First-principles data

DFT-r2SCAN gives BaVCl₆ (barium vanadium chloride) [R-3, No. 148] (FM configuration) a computed Eg of 0.4 eV.
DFT (LDA) gives intermetallic PtCu [Pmmn, No. 59] a DOS near EF (about ±0.2 eV) of 0.529 states/eV per atom and an average vF of 5.510 10⁵ m/s.